Calculations on bare Au(111) following chlorine adsorption, 13.7 × 10¹⁴ cm⁻² Cl added (A = 0.87 nm² per surface cell) with r2SCAN+rVV10 (remark: a rebuilt layer, which a real surface needn't reach; from a provisional projection) yield an ICOHP_avg,before of retained Au–Au back bonds for surface Au that ends up bonded to 1 added Cl of -0.67 eV and a back-bond strength as mean ICOHP after modification, intact Au–Au bonds of surface Au bonded to 1 added Cl of -0.68 eV.